Calculated properties

compound, space group, case, method, remark, result
tantalum mononitride, No. 187, "suspended 1.07 nm diameter [0001]-oriented nanowire, 24-atom Ta12N12 repeat unit", r²SCAN, "magnetic here, unlike the bulk, perhaps spuriously", average bond length change upon relaxation from the ideal cut -2.0 %; largest center-to-center distance between atoms across the nanowire 8.7 Å
HF-induced splitting of Al(OH)2(H2O)-NHAl(OH)2(H2O) (AlN model cluster) at its Al–N bond with H3O⁺ as co-reactant under aqueous conditions, -, "pathway with the new ligand coordinating to the metal first, 3 additional explicit waters, preformed etchant complex at 1 mol/L", ωB97M-V/C-PCM//B3LYP-D4, "this method missed its lab check; the metal has fewer neighbors than in many solids, so may react far more easily than its film; the metal may hold too few waters; ωB97M-V's barriers on metals are below measured ones; forms with a further bridge, which can be much lower, were left out", "ΔG‡(25 °C, largest rise from reactants or any earlier minimum) 78.3 kJ mol⁻¹; log10 of the Eyring rate constant per bond (s⁻¹) at 25 °C and 1 M preassociated etchant -0.9"
a-Si3N4 with an areal density of 4.3 per nm² for NH2 and 4.3 per nm² for NH, -, "reaction [C4H7O2]* + HfCp(NMe2)3 → NMe2* + [C4H7O2]Hf(C5H5)(NMe2)2 (HfCp(NMe2)3 = (cyclopentadienyl)tris(dimethylamido)hafnium) at a full inhibitor layer of butanoic acid (bound by nPrCOOH + NH2* → C4H7O2* + NH3; 4.3 per nm²), 1.16 nm² periodic slab, gas held at 10 Pa", transition-state theory on optB88-vdW//r2SCAN+rVV10, "not checked against measurements; from a constrained structure, not a true saddle; its edge-sharing tetrahedra may be unusually reactive; one patch of a glass that a learned potential made; the slab has a lower form; with estimated vibrations", log10 of the forward rate constant from the adsorbed state (s⁻¹) at 250 °C -55.2
clean (10-10) surface of AlN, -, "surface Al atom (bonded to 3 N, and to S of the adsorbate; level with the adsorbate-free surface's top heavy atom; Al-N 1.80 to 1.92 Å, Al-adsorbate S 2.54 Å) beside reacted EtSH (split into C2H5S (on Al) and H (on N)), surface concentration Γ = 1.08 nm⁻²", HSE06 ΔSCF on r2SCAN+rVV10 geometries, "its lab check passed, but had no case like this; other products may be lower", Al 2p3/2 CLS relative to the substrate component 0.51 eV
monoclinic HfO2, P21/c, "Cu on Hf's site, net spin 2 μB at charge +1 and 1 μB at charge 0", HISS, the same atoms are lower as another defect; the spin is unsure; the host itself traps this carrier about as well; this method missed its lab check, trap level Et − Ev (+/0) 0.87 eV; trap depth Ec − Et (+/0) 5.71 eV
the gas-phase dissociative electron attachment e⁻ + TeO(OH)2 → Te(OH)2 + O⁻, -, -, PBE0-D3(BJ)//ωB97X-D3(BJ), not checked against measurements, thermochemical threshold at 0 K 2.68 eV
α-aluminium oxide, No. 167, "C_i, charge +2, atom: C with 3 O at 1.42 to 1.51 Å and 1 Al at 1.98 Å, part of the defect", HSE06 ΔSCF on r2SCAN geometries, "such values missed their lab check; metastable, as the same atoms form a lower defect", C 1s core-level binding energy shift relative to substitutional C on the Al site in charge state +1 -2.84 eV
Ga–As bond cleavage in Ga(OH)2(H2O)-AsH2 (a cluster model of GaAs) by OH⁻ in aqueous solution, -, "1 M etchant, +6 explicit H2O, hydrolytic cleavage", LC-ωPBE-D3(BJ)/SMD//B3LYP-D4, this method missed its lab check; includes the metal's uptake of water; the metal may hold too few waters, "Gibbs free energy of the reactant complex relative to the separated reactants at 25 °C -53.4 kJ mol⁻¹; Gibbs energy of the intermediate relative to the separated reactants (with the bond broken and no new group other than water on the metal, 25 °C) 19.3 kJ/mol; ΔG of TS2 vs. separated reactants (H transfer, 25 °C) 18.7 kJ mol⁻¹; Gibbs free energy of the product complex relative to the separated reactants at 25 °C -50.9 kJ mol⁻¹"
Si2N2O, Cmc21, "vacancy of Si, net spin 0 μB at charge 0 and 1 μB at charge -1, in a metastable form at charge 0", HISS, a lower electronic state was found; one charge is never the lowest (negative U); one vibration describes it poorly; such values missed their lab check, "S (q = 0, from the q = -1 geometry) 56; ħΩ (charge 0, 0/-1 configuration coordinate) 34 meV; S (q = -1, from the q = 0 geometry) 40; ħΩ (charge -1, 0/-1 configuration coordinate) 68 meV"
pristine Cu(111), -, "reaction RuO4 → RuO4* (between the inhibitors) at a full inhibitor layer of benzenethiol (bound by PhSH → C6H5S* + ½ H2; 5.4 per nm²), less one molecule per cell,, slab cell with a surface area of 1.48 nm²", rev-vdW-DF2//r2SCAN+rVV10, "not checked against measurements; the adsorbed precursor is ionized, so this holds only at about one per cell; the inhibitors move aside, over an unknown barrier; the top may be a constrained point on the way into the layer", activation energy from the adsorbed state 0.93 eV
InGaZnO4, P2/m, "vacancy of In, Ga and Zn ordered in rows, charge -2, spin 1/2, on the In site with 6 O at a mean 2.19 Å, about Cs symmetry, nucleus: Ga with 5 O at 1.87 to 2.17 Å, 4.8 Å from the atom with the most spin, mean of 2 alike", PBEsol on HSE06 geometries, the isotropic part lacks core polarization, isotropic hyperfine parameter a(⁶⁹Ga) -7.94 MHz; axial hyperfine coupling constant b of ⁶⁹Ga (with A∥ = a + 2b) 0.35 MHz
gas-phase conversion of SiCl4 to SiCl3NHNH2 via protonolysis by N2H4 with release of HCl, -, -, ωB97X-D3(BJ), -, "reaction entropy ΔSr (298 K, 1 bar) 4.4 J/(mol K); zero-point vibrational energy contribution to the heat of reaction -11.7 kJ mol⁻¹"
gaseous Cu(NMe2), -, name: (dimethylamido)copper, binary-encounter-Bethe (BEB) theory on Hartree-Fock orbitals with an ωB97M-V threshold, not checked against measurements; Hartree-Fock's electronic state may differ from DFT's, electron-impact TICS at 50 eV 10.3 Å²; electron-impact TICS at 70 eV 11.2 Å²; electron-impact TICS at 100 eV 11.3 Å²; electron-impact TICS at 200 eV 9.71 Å²; electron-impact TICS at 500 eV 6.26 Å²; electron-impact TICS at 1000 eV 3.97 Å²
H at an interstitial site in amorphous Ga-Zn oxide (Ga:Zn = 1:1 at. ratio), -, averaged across sites, HSE06 (relaxed in HSE06), a learned potential made the glass; not checked against measurements; in r2SCAN it would probably ionise first at some sites, "lowest barrier for a single H hop between metal atoms, charge state -1 0.80 eV"
"amorphous SiO2 with a methylated surface, used as a model of SiOCH, having 2.8 Si-CH3 and 1.4 OH per square nanometer", -, "SiCl4 adsorbed, slab cell with a surface area of 1.45 nm²", transition-state theory on optB88-vdW//r2SCAN+rVV10, not checked against measurements; one patch of a glass that a learned potential made; the slab may have a lower form, Arrhenius activation energy for molecular desorption (250 °C) 0.51 eV; common logarithm of k_des in s⁻¹ for the molecularly adsorbed species leaving intact at 150 °C 9.6; common logarithm of k_des in s⁻¹ for the molecularly adsorbed species leaving intact at 250 °C 10.8; common logarithm of k_des in s⁻¹ for the molecularly adsorbed species leaving intact at 350 °C 11.5; common logarithm of k_des in s⁻¹ for the molecularly adsorbed species leaving intact at 450 °C 12.1
freestanding (101)-oriented rutile TiO2 (P42/mnm) film 2 cation layers thick, -, no adsorbates, HSE06 on r2SCAN+rVV10 geometries, this method missed its lab check; the k-mesh can miss a band edge, depth of the bulk valence band maximum below the average of the two surface vacuum levels 7.20 eV
nickel monosilicide, No. 62, "freestanding (010) thin film (t = 1.84 nm), 11-atomic-layer slab, ordered N adsorption on the top side at a coverage of 3.5 × 10¹⁴ atoms/cm²", RPBE on rescaled r2SCAN geometries, not checked against measurements, "adsorption energy per N atom relative to ½ N2 (negative = bound, no ZPE) -0.61 eV"
rhodium silicide, No. 62, O_i, r²SCAN, -, "ΔV_rel, 192-site supercell 10.1 Å3; shortest defect–Si distance 1.73 Å; Bader net charge of the oxygen atom forming the defect -1.68 e"
reaction Al(acac)(CH3)2* → Al(acac)(CH3)* + CH3* on Al/Ir-terminated IrAl(110), -, acac: acetylacetonate, harmonic transition-state theory on optB88-vdW//rev-vdW-DF2, the same calculation in rev-vdW-DF2 missed its lab check on barriers, base-10 logarithm of the per-site reverse rate constant in s⁻¹ at 300 °C and unit coverages 4.1; common logarithm of the reaction probability per molecule striking the surface from the gas at 300 °C 0.0
NiAl(110) slab with one As atom substituted at the Ni site 0.2 Å below its Al/Ni-terminated surface, -, arsenic relaxes away from the ideal site, rev-vdW-DF2, -, Δz of As from the topmost clean-surface atoms (positive outward) 1.16 Å; off-site displacement of As 1.54 Å; distance from the arsenic atom to its nearest nickel neighbor 2.50 Å; distance from the arsenic atom to its nearest aluminum neighbor 2.54 Å; As Bader charge -1.01 e; maximum host-atom displacement 0.10 Å
B substituting for Si at the Σ5 (310)[001] symmetric tilt grain boundary in fluorite CoSi2, -, one solute atom per 0.89 nm², PBEsol, not checked against measurements, impurity segregation energy at the most favourable site with respect to a substitutional lattice site in bulk CoSi2 (negative = exothermic) -1.69 eV
Σ29 (423)[11-2] symmetric tilt grain boundary in CsCl-type RuAl, -, -, RPBE, not checked against measurements, grain boundary formation energy 1.352 J/m²
amorphous SiO2 on amorphous InGaZnO4, -, Si atom (bonded to 4 O at 1.60 to 1.62 Å; 3.8 Å into the amorphous SiO2 from the interface) in a stack, HSE06, one small model of the interface, IAO atomic charge of silicon in the electronic ground state 1.84 e
Mo3B2, No. 127, -, RPBE, not checked against measurements, "(ħω_p,a)² 33.8 eV²; square of the intraband plasma energy along the c axis 22.8 eV²"
bare Pt(111), -, "MoCl5 adsorbed on a full inhibitor layer of trimethoxy(propyl)silane (bound by Si(nPr)(OMe)3 → SiC6H15O3* + ½ H2; 1.8 per nm²), 1.67 nm² cell", transition-state theory on optB88-vdW//r2SCAN+rVV10, "not checked against measurements; it binds more strongly between the inhibitors; the adsorbed precursor is ionized, so this holds only at about one per cell; with estimated vibrations", Arrhenius activation energy for molecular desorption (400 °C) 1.20 eV; common logarithm of k_des in s⁻¹ for the molecularly adsorbed species leaving intact at 250 °C 5.2; common logarithm of k_des in s⁻¹ for the molecularly adsorbed species leaving intact at 400 °C 7.8; common logarithm of k_des in s⁻¹ for the molecularly adsorbed species leaving intact at 550 °C 9.5
"GaN(0001) with 75% of the surface Ga atoms terminated by OH and 25% by H2O, after adsorption of 1.9 HCl/nm²", -, "removal of one surface atom as NH3(g), A = 1.05 nm² per surface cell", r2SCAN+rVV10, "not checked against measurements; a rebuilt layer, which a real surface needn't reach; an upper bound; the polar slab has an unscreened field; the starting surface has a lower form", "lowest removal energy found among the sites, with any ligands supplied by the surface 1.23 eV"
gaseous HfH(iPr)2, -, name: hydridodiisopropylhafnium, ωB97M-V//ωB97X-D3(BJ), not checked against measurements, adiabatic electron affinity EA_ad 0.39 eV
4H-silicon carbide, -, "V_C, 4H polytype, charge -1, spin 1/2, on the quasi-cubic site of C, about Cs symmetry, nucleus: C with 4 Si at 1.88 to 1.89 Å, 4.79 Å from the atom with the most spin, mean of 2 alike", DD-PBE0 on HSE06 geometries, -, A_iso(¹³C) 6.94 MHz; dipolar ¹³C hyperfine coupling constant T (A∥ = a_iso + 2T) 1.19 MHz; spin density integrated over the atom's Voronoi cell 0.012 electrons
the reaction W((CH3)3CN)2(CH3NCH2)(N(CH3)2)* → W((CH3)3CN)2(N(CH3)2)* + CH3NCH2* on Si-terminated tetragonal WSi2(112), -, -, harmonic transition-state theory on r2SCAN+rVV10//rev-vdW-DF2, "the same calculation in rev-vdW-DF2 missed its lab check on barriers; the surface itself rearranges; the barrier may be too low, as DFT didn't follow the whole path", base-10 logarithm of the per-site reverse rate constant in s⁻¹ at 300 °C and unit coverages 1.3
gas-phase dissociative ionization e⁻ + MoMe → Mo⁺ + CH3 + 2 e⁻, -, -, B2GP-PLYP-D3(BJ)//ωB97X-D3(BJ), not checked against measurements, thermochemical threshold at 0 K 9.07 eV
gas-phase conversion of Ti(CH3)Cl3 to Ti(SiH3)(CH3)Cl2 via silylation by Si2H6 with release of SiH3Cl, -, -, PBE0-D3(BJ)//ωB97X-D3(BJ), not checked against measurements, "ΔH‡ (298 K, singlet path, vs. separated reactants) 158.1 kJ mol⁻¹"
molybdenite (molybdenum(IV) sulfide), No. 194, "V_S, polytype 2H, measured unit-cell dimensions, charge q = 0", r²SCAN, the vacancy's electrons may be shared out unevenly, mean QTAIM charge q(S) of 6 atoms 4.4 Å from the centre of the defect -0.61 e